| Crystal | Symmetry | Functional | Electric field gradient Vzz at Ca [×10²¹ V/m²] | Quadrupole asymmetry parameter for calcium | Magnitude of CQ(Ca) [MHz] | max. NQR freq. (Ca) [MHz] | Electric field gradient Vzz at Cu [×10²¹ V/m²] | Quadrupole asymmetry parameter for copper |
|---|---|---|---|---|---|---|---|---|
| Ca2CuGaIr | Imm2, no. 44 | r2SCAN | -3.46 | 0.75 | 3.41 | 0.688 | -8.48 | 0.55 |